First-principles data

* La3Sn2 in P4/mbm, No. 127: r2SCAN meta-GGA mean Bader charge (La) 1.08 e, mean Bader charge (Sn) -1.62 e
* La5Co2Ni in I4/mcm: r2SCAN meta-GGA mean spins with what they induce (Co) 1.06 μB
* Zr2AgAu in P4mm, No. 99, 197Au nuclear gamma resonance (NGR) spectrum: r2SCAN meta-GGA quadrupole splitting (Au) -1.90 mm/s, field gradient Vzz (Au) -17.9 ×10²¹ V/m², field gradient's asymmetry (Au) 0.00
* CH4LiN3 in P21/c, No. 14, at 300 K: r2SCAN+rVV10 median free path (heat carriers) 18 nm, median speed (heat carriers) 2.9 km/s
* CrMnRuGe in I-4m2: r2SCAN meta-GGA resistivity times mean free path along worst axis 21.6 ×10⁻¹⁶ Ω m², spin polarisation of current -15 %
* columbite TiO2, interstitial O (O_i): r2SCAN with HSE06 band edges transition level above valence band (+2/+1) 1.23 eV, transition level below conduction band (+2/+1) 2.97 eV, transition level above valence band (+1/0) 1.25 eV, transition level below conduction band (+1/0) 2.94 eV
* CsMnBi in P4/nmm: r2SCAN with spin–orbit coupling orbital moments (spins along c, Mn) 0.077 μB
* TiSnO4 in I41md, No. 109, at 300 K: r2SCAN meta-GGA frequency below which heat is carried (50%) 84 cm-1, frequency below which heat is carried (90%) 262 cm-1
* Ni4Rh4Zn in I4/mmm, No. 139: r2SCAN with spin–orbit coupling magnetic anisotropy constant 2.20 MJ/m³, magnetic anisotropy energy 0.19 meV per magnetic atom, magnetic anisotropy field 7.6 T, magnetic hardness parameter 2.28, bound on the energy product 105 kJ/m³
* Ga2MoO6 in P42/mnm, No. 136: HSE06 with spin–orbit coupling undoped conductivity over relaxation time (900 K) 2.3e-05 ×10¹⁸ per Ω m s
* Y3RhIr2ZnIn2 in Amm2, No. 38: r2SCAN meta-GGA field gradient Vzz (Ir) 25.9 ×10²¹ V/m², field gradient's asymmetry (Ir) 0.15, quadrupole coupling size (Ir) 511 MHz, highest NQR line (Ir) 256 MHz
* Ag2TcI6 in R-3, No. 148: r2SCAN with spin–orbit coupling magnetic anisotropy constant 0.13 MJ/m³, magnetic anisotropy energy 0.24 meV per magnetic atom